Computed values

Q: What does HSE give for BiAsO4 [I41/amd]?
A: The calculated smallest valence-to-conduction band separation at the same k-point is 4.92 eV and the calculated fundamental gap including spin–orbit effects is 4.02 eV.

Task: estimate the r2SCAN+rVV10 result for ordered BiI0.5Br0.5 [C2/m].
Answer: maximum eigenvalue of the hole effective-mass tensor 4.16 m0, splitting between the top two valence bands at the VBM 0.41 eV, minimum interband spacing to the next-higher band over near-edge electron states 0.43 eV, closest approach in energy of the top valence band to the next lower band around the VBM 0.31 eV and larger of the average electron and hole effective masses 0.65 m0